| Compound | Symmetry | Case | Theory | Remark | Nearest-neighbor Ta-O distance (charge state +5) [angstrom] |
|---|---|---|---|---|---|
| ZnInGaO4 | R3m | interstitial Ta | r2SCAN | the guest may have taken a host atom's site; this charge state isn't settled | 1.94 |